Computed values

r2SCAN+rVV10 run on PbFBr (space group C2/m) finished: m_e* = 0.58 m0
r²SCAN run on Cu2LaMgSb2 (space group P-3m1) finished: near-Fermi-level density of states (DOS, window half-width ≈ 0.2 eV) = 0.348 states/eV per atom
r²SCAN run on VB2 (vanadium diboride) (space group R-3m) finished: near-Fermi-level density of states (DOS, window half-width ≈ 0.2 eV) = 0.180 states/eV per atom
vdW-DF2 run on CuNiLa2 (space group P4/mmm) (remark: doubtful: it includes the strain energy of another functional's geometry) finished: formation energy per atom = -0.20 eV/atom
GGA-PBEsol run on GaNiHf (space group P-62m), (0001) in-plane biaxial strain of +3%, no out-of-plane cell relaxation finished: computed bandgap energy = 0.00 eV
CHGNet 0.3.0 (machine-learned potential) run on Al5AuMoTa (space group Pmm2), +1% (100) biaxial strain (remark: doubtful: it relaxed to a cell whose proportions differ from the given one's by over 8%) finished: V/N = 15.9 Å³ per atom
r²SCAN run on ordered Si0.5Ge0.5O2 (space group Cmmm) finished: computed bandgap energy = 3.92 eV
AM05 run on Cd3Pb2SeTe4 (space group Cm) (remark: doubtful: it includes the strain energy of another functional's geometry) finished: formation energy per atom = -0.26 eV/atom
GAM run on Ni2MgO5 (space group Cmcm), ferromagnetic (110) sheets with alternating magnetization finished: near-Fermi-level density of states (DOS, window half-width ≈ 0.4 eV) = 0.470 states/eV per atom, maximum site-projected spin moment = 1.013 μB
GGA-PBEsol run on Ag4SO5 (space group I4/m) finished: computed bandgap energy = 0.00 eV
r²SCAN run on rhombohedral BiAlO3 (space group R3c), -1.2% uniaxial strain along [11-20] finished: strain-induced change in total energy = 1.206 meV per atom, applied uniaxial stress (σ > 0 for tension) = -2.762 GPa
GGA-PBEsol run on TiCu2BeSe4 (space group I-42m) finished: formation energy per atom = -0.57 eV/atom
SevenNet-0 (machine-learned potential) run on Al2Ga5P3Sb4 (space group R3m) finished: bulk modulus B_0 = 47 GPa
GGA-PBEsol run on ZnMnZr2 (space group P4/mmm), P = 2.5 GPa finished: V/N = 16.3 Å³ per atom
DD-RSH-CAM run on C20F14N4 (space group P-1), P = 3 GPa finished: computed bandgap energy = 3.82 eV
MACE-MPA-0 (machine-learned potential) run on GaCo3La2 (space group R-3m) (remark: without LO-TO splitting) finished: highest Γ-point phonon frequency = 220 cm^-1